Computed values

We ran ωB97M(2) with measured sublimation enthalpies on W(s) formation from W(CH3)6(g) and 12 N2O(g) with 6 CO2(g), 9 H2(g) and 12 N2(g) as by-products (remark: the same calculation in ωB97M-V missed its lab check) and found that its ΔH_298K for the reaction is -36.89 eV.